Computed values

compound  space group  method  result  measured
Zn2PbAs2  P-3m1  r2SCAN meta-GGA  density 7.31 g cm⁻³; N(EF) 0.05 per eV per atom  -
Tl2TeS2  Cmc21  r²SCAN+rVV10  density 7.03 g cm⁻³; decomposition energy (negative if stable) 24 meV per atom; cohesive energy per atom 2.95 eV per atom  -
Sn(OH)2  C2/c  r²SCAN+rVV10  density 4.44 g cm⁻³; decomposition energy (negative if stable) 56 meV per atom; cohesive energy per atom 3.94 eV per atom  -
In2Pb4Sn  P-1  r²SCAN+rVV10  density 9.71 g cm⁻³; decomposition energy (negative if stable) 38 meV per atom; cohesive energy per atom 2.99 eV per atom; N(EF) 0.49 per eV per atom  -
PtSeS  F-43m  r²SCAN+rVV10  density 7.76 g cm⁻³; decomposition energy (negative if stable) 15 meV per atom; cohesive energy per atom 4.40 eV per atom  -
Ti6C2O  P-31m  r2SCAN meta-GGA  density 4.76 g cm⁻³; decomposition energy (negative if stable) 70 meV per atom; cohesive energy per atom 6.24 eV per atom; N(EF) 0.83 per eV per atom  -
La2PSe  R-3m  r²SCAN+rVV10  density 5.78 g cm⁻³; decomposition energy (negative if stable) -12 meV per atom; cohesive energy per atom 5.80 eV per atom; N(EF) 0.39 per eV per atom  -
SrInON  R3m  r2SCAN meta-GGA  density 6.50 g cm⁻³; cohesive energy per atom 4.28 eV per atom  -
InS  R-3m  r²SCAN+rVV10  density 5.22 g cm⁻³; decomposition energy (negative if stable) 95 meV per atom; cohesive energy per atom 3.47 eV per atom  InS (orthorhombic, Pnnm): density = 5.2 g/cm³ (298 K)
Os6B7H  P63/mmc  r2SCAN meta-GGA  density 15.25 g cm⁻³; cohesive energy per atom 6.92 eV per atom; N(EF) 0.239 per eV per atom  -
SmMgCuAs2  P3m1  r2SCAN meta-GGA  density 5.88 g cm⁻³; decomposition energy (negative if stable) 37 meV per atom  -
ordered Zr0.5Ti0.5O2  Pnc2  r2SCAN meta-GGA  density 4.95 g cm⁻³; decomposition energy (negative if stable) 35 meV per atom; cohesive energy per atom 7.12 eV per atom  Zr0.5Ti0.5O2 (orthorhombic, Pbcn): density = 5.15 g/cm³ (theoretical density from unit cell)
Mg2Ru(CN)6  P-31m  r²SCAN+rVV10  density 2.47 g cm⁻³; decomposition energy (negative if stable) 170 meV per atom; cohesive energy per atom 5.95 eV per atom  -
KTlC4  P-3m1  r²SCAN+rVV10  density 4.37 g cm⁻³; decomposition energy (negative if stable) -1 meV per atom; cohesive energy per atom 5.76 eV per atom; N(EF) 0.22 per eV per atom  -
altaite (PbTe)  -  r²SCAN+rVV10  density 8.10 g cm⁻³; decomposition energy (negative if stable) -284 meV per atom; cohesive energy per atom 3.27 eV per atom  density = 8.16 g/cm³ (300 K), cohesive energy = 465 kJ/mol (heats of formation)
TiPd3Cd2H  P4/mmm  DFT (PBEsol)  density 10.06 g cm⁻³; N(EF) 0.49 per eV per atom  -
KBa(BH4)2  R-3m  r²SCAN+rVV10  density 2.50 g cm⁻³; decomposition energy (negative if stable) 52 meV per atom; cohesive energy per atom 3.31 eV per atom; N(EF) 0.18 per eV per atom  -
Ca3Au5  P-62m  DFT (PBEsol)  density 10.35 g cm⁻³; N(EF) 0.32 per eV per atom  -
KLiSe  P4/nmm  r2SCAN meta-GGA  density 2.84 g cm⁻³; decomposition energy (negative if stable) -48 meV per atom; cohesive energy per atom 3.06 eV per atom  -
NaScF4  P4/nbm  DFT (PBEsol)  density 3.31 g cm⁻³  -
Li2TlGaS4  I-4  r2SCAN meta-GGA  density 3.96 g cm⁻³; decomposition energy (negative if stable) 0 meV per atom; cohesive energy per atom 3.46 eV per atom  -
AgPbMgF5  Pbcn  r2SCAN meta-GGA  density 6.75 g cm⁻³; decomposition energy (negative if stable) 5 meV per atom; cohesive energy per atom 4.16 eV per atom  -
CaCoN  P42/mmc  r2SCAN meta-GGA  density 4.20 g cm⁻³; cohesive energy per atom 4.58 eV per atom  -
LuRh3  P63/mmc  r2SCAN meta-GGA  density 12.70 g cm⁻³; cohesive energy per atom 5.73 eV per atom; N(EF) 0.663 per eV per atom  -